DFT results

## GeO$_2$ on (001) germanium, Ge atom (bonded to 3 O at 1.86 to 1.92 Å; 0.0 Å from the defect's centre; 3.4 Å into the amorphous GeO2 from the interface) at a Ge dangling bond (backed by three O) (charge -1; 3.4 Å into the amorphous GeO2 from the interface) in a stack
PBEsol ΔSCF on HSE06 geometries results
remark: atoms' shifts narrowly missed their lab check; one small model of the interface
defect-induced shift in the Ge 2p binding energy of the same atom: -2.21 eV
initial-state part of the defect-induced Ge 2p BE shift (same atom, with vs. without the defect): -1.97 eV
final-state component of the Ge 2p CLS vs. the same atom in the defect-free cell: -0.24 eV

## additional ruthenium atom in the amorphous AlN matrix, average of the lowest-energy sites of the cells
r2SCAN+rVV10 on r2SCAN geometries results
remark: not checked against measurements; a learned potential made the glass; charge or spin leaves the guest in some cells
(+3/+2) thermodynamic transition level above the valence band edge: 0.06 eV

## gaseous MgCl(NiPr2), name: chloro(diisopropylamido)magnesium
ωB97X-D3(BJ) results
d(Mg–Cl): 2.187 Å
d(Mg–N): 1.891 Å
bond angle ∠(Cl–Mg–N): 180 degrees

## O vacancy near the interface of monoclinic ZrO$_2$(001) on amorphous SiO$_2$, depth 0.5 Å in m-ZrO$_2$ (from interface 2), site coordinated by 1 Si and 2 Zr
r2SCAN meta-GGA results
remark: one site in one model; a metastable level in HSE06; a nearby site is lower; a lower state of another sort isn't counted; the same calculation in HSE06 missed its lab check
trap energy above the monoclinic ZrO$_2$ valence band, +2/+1 transition: 3.86 eV

## m-zirconia, arsenic dopant on a zirconium site, net magnetization 1 μB (q = 0), 0 μB (q = -1)
HISS results
remark: one charge is never the lowest (negative U); such values missed their lab check
0 K emission peak width (FWHM) for capture of a CBM electron by the 0 charge state: 0.68 eV

## bare Si(111), with adatoms and rest atoms (2×2), C atom (bonded to 3 H and Si; C-Si 1.87 Å) of intact adsorbed SiMe3(NMe2), surface coverage 0.65 nm⁻²
HSE06 ΔSCF on r2SCAN+rVV10 geometries results
remark: its lab check passed, but had no case like this; the real surface's full reconstruction is left out
C 1s core ionization energy (relative to the vacuum level of the surface with no adsorbate, calibrated using one experimental peak): 290.58 eV

## hydroxylated monoclinic HfO2(-111), with 2.3 terminal OH, 2.3 bridging OH and 2.3 H2O per nm², C atom (bonded to 2 C and N) of intact adsorbed aniline, coverage 0.76 per nm²
r2SCAN on r2SCAN+rVV10 geometries results
Bader atomic charge q(C) in the electronic ground state: 0.28 e
C Bader charge (core-hole state, incl. hole charge): -0.87 e
Bader electrons gained by the adsorbate upon core-hole creation (overestimates the charge transfer): 0.11

## gas-phase ligand exchange via proton transfer Rh(CH$_2$CHCH$_2$)(CO)$_2$ + CH$_3$C(O)OH → Rh(CH$_3$C(O)O)(CO)$_2$ + CH$_3$CHCH$_2$
r2SCAN-D4//ωB97X-D3(BJ) results
remark: the same calculation in ωB97M-V missed its lab check on activation energies; part of the path wasn't followed, so the barrier may be higher
298 K activation enthalpy for the singlet channel measured from the separated-reactant asymptote: 35.4 kJ/mol